{"compound": "Be5PoTe4", "space_group": "#119", "method": "HSE", "computed energy gap [eV]": 2.47}
{"compound": "CeHfSbO6", "space_group": "#149", "method": "HSE", "computed energy gap [eV]": 3.08}